Calculated properties

Zn<sub>3</sub>RhSr<sub>3</sub> (C2/m) was studied in r2SCAN, where its resistivity times mean free path along worst axis equals 36.2 ×10⁻¹⁶ Ω m².
Within r2SCAN, Ga<sub>2</sub>AgPtCa (P4/nmm) is found to have a resistivity times mean free path along worst axis of 20.3 ×10⁻¹⁶ Ω m².
Sn<sub>3</sub>RuBa (I4mm) was studied in r2SCAN, where its resistivity times mean free path along worst axis equals 20.1 ×10⁻¹⁶ Ω m².
Within r2SCAN, YCa<sub>3</sub>S<sub>4</sub> (Pmmm) is found to have a resistivity times mean free path along worst axis of 34.3 ×10⁻¹⁶ Ω m².
Y3Pd3Ga8 (Immm) was studied in r2SCAN, where its resistivity times mean free path along worst axis equals 28.4 ×10⁻¹⁶ Ω m².
Within r2SCAN, V<sub>6</sub>MgGe<sub>6</sub> (P6/mmm) is found to have a resistivity times mean free path along worst axis of 30.9 ×10⁻¹⁶ Ω m².
Within r2SCAN, CrMo<sub>4</sub>W<sub>4</sub> (Fmmm) is found to have a resistivity times mean free path along worst axis of 8.87 ×10⁻¹⁶ Ω m².
Within r2SCAN, NiLaSi (I4<sub>1</sub>md) is found to have a resistivity times mean free path along worst axis of 33.2 ×10⁻¹⁶ Ω m².
Ni<sub>2</sub>TiHfGe<sub>4</sub> (P4mm) was studied in r2SCAN, where its resistivity times mean free path along worst axis equals 18.8 ×10⁻¹⁶ Ω m² and its spin polarisation of current equals 15 %.
Hf3RhPd2Al3 (P-62m) was studied in r2SCAN, where its resistivity times mean free path along worst axis equals 41.9 ×10⁻¹⁶ Ω m².
Eu<sub>3</sub>Ge<sub>5</sub> (Cmcm) was studied in r2SCAN, where its resistivity times mean free path along worst axis equals 48.4 ×10⁻¹⁶ Ω m² and its spin polarisation of current equals -12 %.
Within r2SCAN, Ni8PtAs2 (Cm) is found to have a resistivity times mean free path along worst axis of 24.4 ×10⁻¹⁶ Ω m².
In<sub>6</sub>Ca<sub>5</sub> (Immm) was studied in r2SCAN, where its resistivity times mean free path along worst axis equals 43.0 ×10⁻¹⁶ Ω m².
AlAuCu<sub>2</sub>Se<sub>4</sub> (I-42m) was studied in r2SCAN, where its resistivity times mean free path along worst axis equals 21.4 ×10⁻¹⁶ Ω m².
Within r2SCAN, PtPdGe<sub>4</sub> (Pnc2) is found to have a resistivity times mean free path along worst axis of 34.4 ×10⁻¹⁶ Ω m².
SrRuRhP2 (I-4m2) was studied in r2SCAN, where its resistivity times mean free path along worst axis equals 49.5 ×10⁻¹⁶ Ω m².